{"compound": "Co2Pt2PdNi", "space_group": "P4mm", "system": "Ru substituting for Co (next to 4 Co and 8 Pt), 12.5% Ru", "method": "GGA-PBEsol", "N(E) within ~0.4 eV of EF [states/eV per atom]": 1.263, "spin polarization near EF [%]": -45.86, "net μ_spin per cell [μ_B]": 19.68, "max. atomic spin moment ms [μ_B]": 1.966}
{"compound": "Al8Rh2Fe", "system": "thin (001)-oriented layer, about 11 Å thick (on the ordered crystal's own axes)", "method": "vdW-DF-C09", "remark": "not the ground state", "N(E) within ~0.2 eV of EF [states/eV per atom]": 0.297, "max. atomic spin moment ms [μ_B]": 0.760}
{"compound": "Sr3SiO5", "space_group": "No. 140", "system": "La_Sr (10-fold site), 1 in 12", "method": "r²SCAN", "substitutional energy [eV]": 1.70}
{"compound": "IrMgP", "space_group": "No. 62", "system": "Al_Mg, 1 in 8", "method": "vdW-DF-cx", "N(E) within ~0.4 eV of EF [states/eV per atom]": 0.331}
{"compound": "Al5Fe", "space_group": "No. 140", "system": "neutral V_Al (2-fold site), 24-atom cell", "method": "HISS", "N(E) within ~0.4 eV of EF [states/eV per atom]": 0.305, "spin polarization near EF [%]": -19.50, "net μ_spin per cell [μ_B]": 7.023, "max. atomic spin moment ms [μ_B]": 2.354}
{"compound": "A15 Nb3Ga", "space_group": "Pm-3n", "method": "WC", "N(E) within ~0.4 eV of EF [states/eV per atom]": 1.275}
{"compound": "ScMo5", "space_group": "Cmmm", "method": "GGA-PBEsol", "remark": "without LO-TO splitting", "highest phonon wavenumber at q = 0 (without LO–TO splitting) [1/cm]": 288}
{"compound": "BaPtGa", "space_group": "P213", "system": "(001) surface, 10.2 Å film", "method": "TM", "N(E) within ~0.2 eV of EF [states/eV per atom]": 0.493}
{"compound": "Y6AsN2S2", "space_group": "No. 12", "method": "r²SCAN", "shortest interatomic distance d_min [angstrom]": 2.480}
{"compound": "AgPdF4", "space_group": "No. 14", "system": "(001) surface, 5.6 Å film", "method": "WC", "work function φ [eV]": 6.92}
{"compound": "In5Ir2", "space_group": "No. 15", "method": "r2SCAN+SOC", "N(E) within ~0.4 eV of EF [states/eV per atom]": 0.271}
{"compound": "Al2PdFe2B2", "space_group": "No. 65", "system": "(100) surface, 7.2 Å film", "method": "GGA-PBEsol", "work function φ [eV]": 4.67}
{"compound": "Al3B2P5", "space_group": "No. 44", "method": "r²SCAN", "K0 [GPa]": 108}
{"compound": "Ni2La3Ge2", "space_group": "No. 71", "method": "r²SCAN", "unit-cell edge length a [angstrom]": 4.318, "b-axis length [angstrom]": 4.356, "lattice parameter c [angstrom]": 17.64, "theoretical density [g/cm3]": 6.798, "mean NN distance [angstrom]": 2.679, "shortest interatomic distance d_min [angstrom]": 2.393}
{"compound": "Ni5Pt2Co2", "space_group": "No. 12", "method": "SevenNet-0 (machine-learned potential)", "mean atomic volume [Å^3/atom]": 12.0}
{"compound": "SnPt7Sb2", "space_group": "No. 139", "method": "r2SCAN+SOC", "remark": "doubtful: it includes the strain energy of another functional's geometry", "ΔHf [eV atom⁻¹]": -0.29}
{"compound": "Sn4GeTe5", "space_group": "No. 166", "system": "(11-20) surface, 4.4 Å film", "method": "HISS", "remark": "doubtful: it includes the strain energy of another functional's geometry", "surface energy per unit area [J/m²]": 0.14}
{"compound": "K2NaAg3C6N6", "space_group": "P-31m", "system": "Si substituting for C, 1 in 12", "method": "HSE", "computed largest energy gap near the Fermi level [eV]": 3.346, "computed energy gap between occupied and unoccupied states [eV]": 3.346}
{"compound": "GaZnTi", "system": "thin (11-20)-oriented layer, about 8 Å thick, with In for the outermost Ga", "method": "GGA-PBEsol", "N(E) within ~0.2 eV of EF [states/eV per atom]": 0.684}
{"compound": "Y3Co2", "system": "(0001) film, about 12 Å thick", "method": "vdW-DF-cx+U+SOC", "work function φ [eV]": 2.65}
{"compound": "Al2In3PSb4", "space_group": "No. 8", "system": "Si_In (site 2 of 3), 1 in 9", "method": "optB88-vdW", "remark": "doubtful: it includes the strain energy of another functional's geometry", "substitutional energy [eV]": 0.90}
{"compound": "Pt3W", "space_group": "No. 59", "method": "EAM (force field)", "mean atomic volume [Å^3/atom]": 16.0}
{"compound": "RhLaSi2", "space_group": "No. 11", "system": "neutral V_Si (6-fold site), 32-atom cell, from the pure elements", "method": "r²SCAN", "formation energy E_f [eV]": 1.33}
{"compound": "SrAg2TeS", "space_group": "Cmcm", "method": "BEEF-vdW", "electron effective mass [mₑ]": 0.13}
{"compound": "Al2Mo5Ti", "space_group": "No. 166", "system": "Ga_Al, 1 in 8", "method": "HISS", "N(E) within ~0.4 eV of EF [states/eV per atom]": 0.838}
{"compound": "Sn2Pb3S3Se2", "space_group": "No. 107", "system": "(110) surface, 11.8 Å film", "method": "optPBE-vdW", "electron affinity [eV]": 3.32}
{"compound": "Ta2Nb5", "space_group": "R-3m", "method": "HSE", "remark": "doubtful: it includes the strain energy of another functional's geometry", "ΔHf [eV atom⁻¹]": 0.00}
{"compound": "Al9CoMoNb", "space_group": "No. 149", "system": "Ag_Al (site 3 of 4), 1 in 27", "method": "HSE03", "N(E) within ~0.4 eV of EF [states/eV per atom]": 0.502}
{"compound": "W5V4Nb", "space_group": "No. 123", "system": "(110) surface, 8.7 Å film", "method": "HSEsol", "remark": "doubtful: it includes the strain energy of another functional's geometry", "surface energy per unit area [J/m²]": 3.36}
{"compound": "Ag2HgSiS4", "space_group": "Pmn21", "method": "WC", "remark": "doubtful: it includes the strain energy of another functional's geometry", "ΔHf [eV atom⁻¹]": -0.34}
{"compound": "AlGa2InSb4", "space_group": "No. 111", "method": "DFT-LDA", "computed energy gap between occupied and unoccupied states [eV]": 0.031}
{"compound": "Sb2Te3", "space_group": "No. 43", "system": "Cd_Sb, 1 in 12", "method": "SevenNet-l3i5 (machine-learned potential)", "substitutional energy [eV]": -0.47}